Calculations on the 9R-BaMnO3 (10-11) surface (#166) (terminated by half a plane of BaO, with Ba beneath, from the bulk band edges) with HSE06 yield a CBM depth below vacuum of 1.6 eV.
Calculations on the Ba2InSe5Tm (010) surface (#36) (Se-terminated, with InSe beneath, from the bulk band edges) with r²SCAN+rVV10 (remark: 4f levels left out) yield a CBM depth below vacuum of 4.4 eV.
With HSE06, we obtain for the InIrSe3 (0001) surface (#148) (terminated by 3 Se, with Ir beneath, from the bulk band edges) a CBM depth below vacuum of 5.6 eV.
Calculations on the CuNdS3Sr (100) surface (#62) (S-terminated, with Nd and S beneath, from the bulk band edges) with r²SCAN (remark: 4f levels left out) yield a CBM depth below vacuum of 3.8 eV.
Calculations on the Cu2MgSSiTe3 (001) surface (#8) (terminated by half a plane of Cu, with Te beneath, from the bulk band edges) with r²SCAN+rVV10 yield a CBM depth below vacuum of 3.6 eV.
Calculations on the B6CaO18Sr6Zr (10-11) surface (#148) (O-terminated, with B beneath, from the bulk band edges) with r²SCAN yield a CBM depth below vacuum of 2.0 eV.
Calculations on the Bi2O9SrTa2 (010) surface (#41) (terminated by half a plane of O, with Ta beneath, from the bulk band edges) with HSE06 yield a CBM depth below vacuum of 5.7 eV. When Bi2O9SrTa2 (Cmc21) is measured, the electron affinity is 3.4 eV (film, XPS).
Calculations on the C12H10Cl3N2Sb (001) surface (#2) (Cl-terminated, with 5 H beneath, from the bulk band edges) with HSE06 yield a CBM depth below vacuum of 3.7 eV.
With HSE06, we obtain for the O9Sr3W2 (001) surface (#15) (Sr-terminated, with 3 O beneath, from the bulk band edges) a CBM depth below vacuum of 2.0 eV.
With HSE06, we obtain for the C4H6HgN8 (001) surface (#88) (terminated by half a plane of Hg, with N, 2 N (out of N2H), CN, H (out of N2H), H, H, C, half a plane of Hg and N beneath, from the bulk band edges) a CBM depth below vacuum of 2.8 eV.
With HSE06, we obtain for the CdMgSeTe (10-14) surface (#160) (Mg-terminated, with Se beneath, from the bulk band edges) a CBM depth below vacuum of 3.7 eV.
Calculations on the AsF4KO (100) surface (#14) (K-terminated, with F beneath, from the bulk band edges) with HSE06 yield a CBM depth below vacuum of 2.4 eV.